First-principles data

According to HISS, an O vacancy complexed with Nb substituting for Hf in monoclinic hafnium dioxide in P2₁/c (O site, CN = 4 (Hf), d_avg = 2.20 Å, M = 2 μB (q = -1), 1 μB (q = -2)) (remark: such values missed their lab check) has a vertical photoionization energy (electron release from charge -2) of 1.25 eV.